First-principles data

SrPdPt2Ga4 (R-3m, no. 166) | r2SCAN meta-GGA | calculated band gap with spin-orbit coupling: 0.00 eV
TaNb14Ir (Cmmm, no. 65) | r2SCAN meta-GGA | calculated band gap with spin-orbit coupling: 0.00 eV
Hf2Fe2Ge2C (C2/m, no. 12) | r2SCAN meta-GGA | calculated band gap with spin-orbit coupling: 0.00 eV
Pd2InBi (Pbcm) | HSE06 hybrid DFT | calculated band gap with spin-orbit coupling: 0.00 eV
Sn6TeSe3S2 (C2/m) | HSE06 hybrid DFT | calculated band gap with spin-orbit coupling: 0.00 eV
Sc5AuZn4 (P4/mmm, no. 123) | r2SCAN meta-GGA | calculated band gap with spin-orbit coupling: 0.00 eV
La5MnPb3 (Pbcm, no. 57) | r2SCAN meta-GGA | calculated band gap with spin-orbit coupling: 0.00 eV
Mo3SnN (Pm-3m) | r2SCAN meta-GGA | calculated band gap with spin-orbit coupling: 0.00 eV
Mg5Pt6Au (Immm) | r2SCAN meta-GGA | calculated band gap with spin-orbit coupling: 0.00 eV
La5Bi4S (Immm, no. 71) | r²SCAN+rVV10 | calculated band gap with spin-orbit coupling: 0.00 eV
Tl5I6 (C2/m, no. 12) | r²SCAN+rVV10 | calculated band gap with spin-orbit coupling: 0.00 eV
BaAcMnO4 (I4mm, no. 107) | r²SCAN+U | calculated band gap with spin-orbit coupling: 0.00 eV
PdInTiTe3 (P21/m) | HSE06 hybrid DFT | calculated band gap with spin-orbit coupling: 0.00 eV
CsPdPaSe3 (P21/m, no. 11) | r²SCAN+rVV10 | calculated band gap with spin-orbit coupling: 0.00 eV
Nb2CTeS (P3m1, no. 156) | HSE06 hybrid DFT | calculated band gap with spin-orbit coupling: 0.00 eV
LaPt2SbAs (P4/nmm) | r2SCAN meta-GGA | calculated band gap with spin-orbit coupling: 0.00 eV
K2URuO6 (Fm-3m, no. 225) | r2SCAN meta-GGA | calculated band gap with spin-orbit coupling: 0.00 eV
Y2Pt6Sn (C2/m) | r2SCAN meta-GGA | calculated band gap with spin-orbit coupling: 0.00 eV
La6Zn5Sn (Cmmm, no. 65) | r2SCAN meta-GGA | calculated band gap with spin-orbit coupling: 0.00 eV
Sr2PtSbN (P4/mmm) | r²SCAN+rVV10 | calculated band gap with spin-orbit coupling: 0.00 eV
Ba2Ag4BiAs3 (P-4m2) | HSE06 hybrid DFT | calculated band gap with spin-orbit coupling: 0.00 eV
Y8GeTe3Se3 (R-3m, no. 166) | r²SCAN+rVV10 | calculated band gap with spin-orbit coupling: 0.00 eV
La2Ti3O9 (C2/m, no. 12) | HSE06 hybrid DFT | calculated band gap with spin-orbit coupling: 3.56 eV
HgBiSb (P21/m, no. 11) | HSE06 hybrid DFT | calculated band gap with spin-orbit coupling: 0.00 eV